Computed values

Compound, Symmetry, System, Functional, Remark, Result
HfZrO4, Pc, "Zn atom occupying a Hf lattice site (ZnHf), ordered alloy, lowest-energy configuration for each charge state", hybrid DFT (HSE06), a doubtful state; not checked against measurements, "P_min (q = 0), lowest principal value of the elastic dipole tensor P_ij (P > 0 for expansion) -0.4 eV; P_2 (q = 0), elastic dipole tensor eigenvalue with P_1 ≤ P_2 ≤ P_3 (positive for expansion) 6.4 eV; largest principal value of the elastic dipole tensor in charge state 0 (positive for lattice expansion) 12.0 eV"
Al(Me-amd)(CH3)2 adsorbed on Ru(10-15), -, "Me-amd: N,N'-dimethylacetamidinate", detailed balance with unit sticking on r2SCAN+rVV10//rev-vdW-DF2, "the same calculation in rev-vdW-DF2 missed its lab check on binding energies; some starts fell apart, so it may be short-lived", log10 of the thermal desorption rate constant k_des in s⁻¹ at 200 °C -16.4; log10 of the thermal desorption rate constant k_des in s⁻¹ at 300 °C -9.8; log10 of the thermal desorption rate constant k_des in s⁻¹ at 400 °C -5.1
low-density amorphous InGaZnO4 (5.24 g/cm³), -, "Zn atom (bonded to 4 O; 3.91 Å from the defect) at interstitial H (charge -1; as H on metal; nearest metals In at 1.9 Å, In at 2.1 Å, Ga at 3.1 Å, Zn at 3.3 Å and Zn at 3.5 Å)", DFT (r2SCAN), "not checked against measurements; a learned potential made the glass; usually not the lowest form at this charge; without the cell's charged background, about 0.2 eV higher per unit of positive charge; with the core hole its sign may differ", "initial-state Zn 1s core-level binding energy shift relative to the Zn average in the defect-free film 0.02 eV; Zn 1s binding energy shift in the initial-state approximation, relative to the same atom without the defect 0.09 eV"
gas-phase reaction Fe(C2Me2)(CO)4 → Fe(C2Me2)(CO)3 + CO, -, C2Me2: 2-butyne, a collision-limit estimate on ωB97M-V//PBE0-D3(BJ), not checked against measurements; at the collision or kT/h limit, log10 of the upper-bound first-order rate constant (s⁻¹) in the high-pressure limit at 400 °C 13.1
bare Al(111) slab, -, "C atom (bonded to 2 O and C, and to Al of the surface) of intact adsorbed acetic acid, 0.91 nm⁻² coverage", r2SCAN ΔSCF on r2SCAN+rVV10 geometries, "its lab check passed, but had no case like this", binding energy E_b of the carbon 1s level with respect to the Fermi energy after calibration to one experimental line 286.53 eV
wz-Al0.67Sc0.33N with a cation-site Ga concentration of 16.7%, -, "film orientation (0001), 0% biaxial strain, Al24Sc16Ga8N48 simulation cell, one quasi-random structure", DFT-LDA, the same calculation in r2SCAN+rVV10 missed its lab check, kt2 (electromechanical coupling) 21.7 %
a free-standing (100) film of 9 cation layers cut from rock salt (Fm-3m) AlN, -, bare, r2SCAN+rVV10, not checked against measurements, average metal–nitrogen bond distance for surface N bonded to 5 cations 2.02 Å; average net atomic charge (Bader) of surface nitrogen with 5 cation neighbors -2.43 e
cyclo[CH(Si)CHCHCHCH] adsorbed on Mo/Si-terminated tetragonal MoSi2(110), -, -, rev-vdW-DF2, this method missed its lab check, "E_form (ref. SiH4(g), CH4(g), H2(g)) 4.66 eV"
"Al0.75Sc0.25N:Ga (16.7 cat%), layered hexagonal structure with the layers fixed flat", -, "cell and ions relaxed to zero stress, single Al28Sc12Ga8N48 SQS cell", HSE06 on r2SCAN+rVV10 geometries, this method missed its lab check, computed band-gap energy (counting any defect levels) 3.18 eV
N2H4(ads) → NH2NH(ads) + H(ads) on Mo(110) at a PhEt precoverage of 1.7 nm⁻², -, "1.75 nm² cell, PhEt: ethylbenzene", RPBE//rev-vdW-DF2, the search may have missed a lower arrangement of the layer; the clean surface's cell may differ in width, "transition-state energy relative to that on the clean surface, both referenced to the gas phase 0.37 eV"
an extra H atom in amorphous Pd80Si20, -, "in one cell, at the highest saddle of the easiest endless path, with nearby atoms Pd 1.70, Pd 1.71, Pd 1.81 Å away, without zero-point energy", PBEsol on rescaled r2SCAN geometries, the same calculation in r2SCAN missed its lab check on diffusion barriers; for H in metallic glasses such barriers are mostly above the measured ones; a learned potential made the glass, "permeation activation energy (per atom, referenced to gas-phase H2) 0.10 eV; diffusion activation energy 0.43 eV"
unsupported 6-cation-layer (101) slab cleaved from ferroelectric o-HfO2 (Pca21), -, "without surface passivation, polar axis along [001]", r2SCAN+rVV10, not checked against measurements; it may have no barrier to the lower form; only metastable; the k-mesh can miss a band edge, "EA (bulk band edge, positive polar face) 0.78 eV; χ (bulk CBM, P⁻ surface) 2.86 eV"